DFT results

amorphous In-Zn-O with In:Zn = 1:5, without defects by r2SCAN with semicore states (remark: such values missed their lab check, which had only other elements; a learned potential made the glass) => ¹¹⁵In C_Q magnitude averaged over sites and over 6 quenched models 200 MHz, mean absolute ¹¹⁵In quadrupolar coupling constant C_Q (minimum of 6 quenched samples) 158 MHz, mean absolute C_Q(¹¹⁵In), max. of 6 quenched samples 231 MHz, 1σ sample-to-sample spread in the mean absolute ¹¹⁵In quadrupolar coupling constant C_Q across 6 quenched samples 25 MHz
non-crystalline In–Ga–Zn oxide with [In]:[Ga]:[Zn] = 3:1:1, without defects by LAK on r2SCAN geometries (remark: such values missed their lab check, which had only other elements; a learned potential made the glass) => ¹¹⁵In C_Q magnitude averaged over sites and over 8 quenched models 199 MHz, mean absolute ¹¹⁵In quadrupolar coupling constant C_Q (minimum of 8 quenched samples) 184 MHz, mean absolute C_Q(¹¹⁵In), max. of 8 quenched samples 212 MHz, 1σ sample-to-sample spread in the mean absolute ¹¹⁵In quadrupolar coupling constant C_Q across 8 quenched samples 9 MHz
amorphous In-Zn oxide (In:Zn = 1:1), defect-free by DFT-r2SCAN (remark: such values missed their lab check, which had only other elements; a learned potential made the glass) => ¹¹⁵In C_Q magnitude averaged over sites and over 7 quenched models 199 MHz, mean absolute ¹¹⁵In quadrupolar coupling constant C_Q (minimum of 7 quenched samples) 178 MHz, mean absolute C_Q(¹¹⁵In), max. of 7 quenched samples 206 MHz, 1σ sample-to-sample spread in the mean absolute ¹¹⁵In quadrupolar coupling constant C_Q across 7 quenched samples 10 MHz